Task: estimate the r2SCAN result for tetragonal Al4Mg (I4/mmm, No. 139).
Answer: volume per atom 17 Å^3/atom

Q: What does r2SCAN, with independent particles give for tetragonal Ru2ErSi2 (I4/mmm, No. 139)?
A: The 365 nm k value of the film is 1.85 and the Re(ñ) of the film at 365 nm is 2.47.

Q: What does r2SCAN give for orthorhombic Al2MgSiP4 (Pmc21, No. 26)?
A: The mass density is 2.31 g/cm3 and the E_coh is 4.02 eV/atom.

Q: What does r2SCANh give for tetragonal WZnNF5 (P4, No. 75)?
A: The heat of formation is -2.3 eV/atom.